compound	case	theory	tensile stress at 0% strain [GPa]	tensile stress at 3% strain [GPa]	tensile stress at 6% strain [GPa]	tensile stress at 9% strain [GPa]	tensile stress at 12% strain [GPa]	tensile stress at 15% strain [GPa]
A1 (fcc) Cu as an ideal crystal	smallest cell, too small to slip, elongated along the normal to (117) at 0 K without lateral cell relaxation or shear, tensile stress counted positive	r²SCAN	0.0	5.4	10.1	14.1	17.2	19.9